{"formula": "AcCsNb2O7", "sg": "P4/mmm, #123", "xc": "r2SCAN", "calculated E_gap [eV]": 2.1}
{"formula": "BiBrMnS2", "sg": "C2/m, #12", "xc": "HSE06", "calculated E_gap [eV]": 2.5}
{"formula": "As2NiPdSr", "sg": "I4/mmm, #139", "xc": "HSE06", "calculated E_gap [eV]": 0.0}
{"formula": "Ni5Pt", "sg": "Amm2, #38", "xc": "HSE06", "calculated E_gap [eV]": 0.0}
{"formula": "AuF6Ni", "sg": "R-3, #148", "xc": "HSE06", "calculated E_gap [eV]": 1.9}
{"formula": "Cl6MnTl3", "sg": "P-1, #2", "xc": "HSE06", "calculated E_gap [eV]": 0.9}
{"formula": "Br3ClRu", "sg": "Cmcm, #63", "xc": "HSE06", "calculated E_gap [eV]": 1.6}
{"formula": "O6Sc2VZn", "sg": "P1, #1", "xc": "HSE06", "calculated E_gap [eV]": 2.9}
{"formula": "CsHgNdTe3", "sg": "Cmcm, #63", "xc": "r²SCAN+rVV10", "remark": "4f levels left out", "calculated E_gap [eV]": 1.3}
{"formula": "La3Si4", "sg": "Cmcm, #63", "xc": "r2SCAN", "calculated E_gap [eV]": 0.0}
{"formula": "Cl6CuU", "sg": "C2/m, #12", "xc": "HSE06", "calculated E_gap [eV]": 1.6}
{"formula": "Am2Ba3O7", "sg": "I4/mmm, #139", "xc": "r2SCAN", "calculated E_gap [eV]": 0.0}
{"formula": "MnNi2Se4", "sg": "C2/m, #12", "xc": "HSE06", "calculated E_gap [eV]": 0.0}
{"formula": "C6H6N2O4", "sg": "Pc", "xc": "HSE06", "calculated E_gap [eV]": 4.7}
{"formula": "dihafnium nitride", "sg": "Pnnm, #58", "xc": "HSE06", "calculated E_gap [eV]": 0.0}
{"formula": "Ni2RhP", "sg": "Cmcm", "xc": "HSE06", "calculated E_gap [eV]": 0.0}